Computed values

r2SCAN+rVV10 run on clean TiN(100), MoOCl4 adsorbed on a full inhibitor layer of pyridine (bound by pyridine → C5H4N* + ½ H2; 4.5 per nm²), lateral cell area: 1.78 nm² (remark: the adsorbed precursor is ionized, so this holds only at about one per cell) finished: minimum Cl(molecule)–H(inhibitor) distance = 2.60 Å, elevation of the precursor's Mo above the highest non-hydrogen atom of the undisturbed layer = 2.1 Å, q_Bader of the adsorbed molecule = -0.91 e